DFT results

r2SCAN run on C40 CrSi2 (P6222) finished: density = 5.17 g/cm³, energy above competing phases = 21 meV/atom, cohesive energy = 4.52 eV/atom [observed: density 5 g/cm³ (hexagonal, theoretical density)]